Simulation summary

- Ta5TiC3Si3 [Cm]: PW91 theoretical band gap 0.0 eV